Simulation summary

[GGA-PBE] ZrWTe₈ (space group P422): average DOS within approximately ±0.2 eV of the Fermi level = 0.305 states/eV per atom, shear modulus (VRH average) = 20.45 GPa, VRH-averaged elastic modulus E = 50.64 GPa, second-order elastic constant C11 = 73.88 GPa, second-order elastic constant C12 = 14.17 GPa, second-order elastic constant C13 = 9.70 GPa
[GGA-PBEsol] ScZnInO₄ (space group R3m), neutral vacancy on the Sc sublattice, 28 atoms per supercell, pure elements as reference: formation enthalpy = 12.3 eV
[LDA] Fe₂GaAs(100) surface (space group P2₁), 13.6 Å thin film (remark: doubtful): surface energy γ = 2.4 J/m2
[HSE06@PBE] NaInO₂ (space group R3̄m), neutral vacancy on the O sublattice, 28-atom supercell: computed maximum gap around the Fermi energy = 2.248 eV, computed energy of the lowest unoccupied state relative to the highest occupied state = 2.248 eV; vs experiment: undoped NaInO2 (R-3m): band gap 3.9 eV (powder)